Calculated properties

SrCoRuGe2 [I-4m2], Pt substituting for Co, 1 in 5 by GAM => DOS near EF (about ±0.4 eV) 0.519 states/eV per atom
orthorhombic ZrRhIn [Amm2] by AM05 => DOS near EF (about ±0.4 eV) 0.757 states/eV per atom
trigonal La3Pd2CuIn3 [P31m] by r2SCAN+SOC => DOS near EF (about ±0.4 eV) 0.575 states/eV per atom
rhombohedral platinum monoboride [R-3m], Pd at the Pt position (PdPt), on 1 of 14 sublattice sites by WC => DOS near EF (about ±0.4 eV) 0.229 states/eV per atom
hexagonal Mg4LaCu [P-62m], Ag at the Mg position (AgMg) (next to 2 Cu, 2 La and 8 Mg), on 1 of 24 sublattice sites by r2SCAN meta-GGA => DOS near EF (about ±0.4 eV) 0.617 states/eV per atom
4H-niobium diselenide, Zn at the Nb position (ZnNb) (site 1 of 3), dopant: Zn, 6.25% by DFT-LDA (remark: doubtful: the cells may differ in a second way, such as a distortion that only some of them made, so their differences needn't come from the stated change) => DOS near EF (about ±0.4 eV) 0.688 states/eV per atom
MoAl5 [R-3c], Au substituting for Mo, 1 in 8 by DFT (PBEsol) => DOS near EF (about ±0.4 eV) 0.326 states/eV per atom
famatinite (Cu3SbS4) by r2SCAN meta-GGA => DOS near EF (about ±0.4 eV) 0.239 states/eV per atom
tetragonal CaSc2In9 [P4/mmm] by DFT (PBEsol) => DOS near EF (about ±0.4 eV) 0.468 states/eV per atom
cubic ErPdCu4 [F-43m], Li at the Pd position (LiPd), on 1 of 4 sublattice sites by DFT (PBEsol) => DOS near EF (about ±0.4 eV) 1.129 states/eV per atom, electron spin polarization in an energy window around EF -58.24 %, M_tot per cell 10.56 Bohr magnetons, maximum spin magnetic moment on a single atom 2.619 Bohr magnetons
Hf2Pt9Ga [P4/mmm], neutral Pt vacancy (site 1 of 4), 24-atom cell by HSE06 hybrid DFT => DOS near EF (about ±0.4 eV) 0.293 states/eV per atom
B2 ruthenium monosilicide, vanadium at the Ru position, on 1 of 16 sublattice sites by BEEF-vdW => DOS near EF (about ±0.4 eV) 0.340 states/eV per atom